First-principles data

We ran r²SCAN with HSE06 band edges on Ti on Al's site in delafossite AgAlO2 (R-3m) (remark: further charges may be stable) and found that its number of unpaired electrons per defect of charge +1 is 0.00 and its number of unpaired electrons per defect of charge 0 is 1.